formula; case; theory; remark; result
the reaction Al(CH3CH(CH2)CH3)(Cp)* → Al(Cp)* + CH3CH(CH2)CH3* on Al-terminated RuAl(100); -; RPBE//rev-vdW-DF2; this method puts whole depositions too far uphill; reaction energy (each species adsorbed separately) -0.16 eV
bare W(110) slab; "reaction Mo(NtBu)2(NMe2)2 → C12H29MoN4* + H* (by C-H scission; Mo(NtBu)2(NMe2)2 = bis(tert-butylimido)bis(dimethylamido)molybdenum), 1.48 nm² supercell"; optB88-vdW//r2SCAN+rVV10; not checked against measurements; reaction energy (from the separated reactants to the adsorbed products, with the surface annealed) -5.53 eV
the reaction MoNCl4* → MoNCl3* + Cl* on Mo/N-terminated β-Mo2N(001); -; r2SCAN+rVV10//rev-vdW-DF2; this method puts whole depositions too far uphill; reaction energy (each species adsorbed separately) -1.23 eV
bare C54-TiSi2(001) slab; reaction MoOCl4 → MoOCl2* + Cl* + Cl* (in which further bonds part too), 1.57 nm² supercell; r2SCAN+rVV10; "not checked against measurements; other bonds change too; the slab has a lower form"; reaction energy (from the separated reactants to the adsorbed products) -6.88 eV
bare Si(001)-2×1 surface; reaction BH3(g) → BH2* + H* (dissociative adsorption) at facing atoms of two dimer rows (bare Si and bare Si), 2.36 nm² surface cell; rev-vdW-DF2//r2SCAN+rVV10; "not checked against measurements; the path was followed in a higher electronic state"; reaction energy (from the separated reactants to the product) -2.18 eV
a-HfO2 (6.7 OH/nm²); reaction O-H* + Hf(MeCp)2Me2 → O-Hf(MeCp)Me2* + MeCpH (Hf(MeCp)2Me2 = dimethylbis(methylcyclopentadienyl)hafnium), 1.19 nm² supercell; rev-vdW-DF2//r2SCAN+rVV10; "not checked against measurements; one patch of a glass that a learned potential made"; "reaction energy (from the separated reactants to the adsorbed products) -1.00 eV; reaction energy (from the separated reactants to the separated products) -0.34 eV; desorption energy of the gaseous product 0.66 eV"
dissociation of adsorbed CH2CN into CHCN* and H* on Si-terminated NiSi2(111); -; rev-vdW-DF2; not checked against measurements; reaction energy (each species adsorbed separately) 0.33 eV
Al(CH3)Cl2* dissociation into AlCl2* and CH3* on Rh(211); -; RPBE//rev-vdW-DF2; this method puts whole depositions too far uphill; reaction energy (each species adsorbed separately) -0.51 eV